Simulation summary

crystal  space group  theory  result
Cs4ZnAs2  R-3m  HSE06 hybrid DFT  calculated band gap 1.31 eV
MnTi2O4  P4_1  r2SCAN+U+rVV10  maximum local magnetic moment 4.00 μ_B; Js 0.43 T; energy of the lowest non-ferromagnetic order relative to the ferromagnetic state -24 meV per magnetic atom
Th3Mn2Co2Si4  Immm  r2SCAN meta-GGA  volume 18.8 Å^3/atom
NaVO2  Pnma  r2SCAN+U  volume 12.4 Å^3/atom